Calculated properties

formula  symmetry  functional  energy of mixing from Li2ZrO3 and Li2HfO3 in the C2/c structure [meV/atom]
Li4HfZrO6  C2  PBE  0.153